r²SCAN with semicore states predicts that an O atom (bonded to 1 Ga and 2 Zn at 1.80 to 1.93 Å) in melt-quenched amorphous InGaZnO4 (quench rate 270 K/ps) (undefected host, quenched structure no. 7) (remark: such values missed their lab check; a learned potential made the glass) has an electric quadrupole coupling constant C_Q of the O-17 nucleus of 5.57 MHz.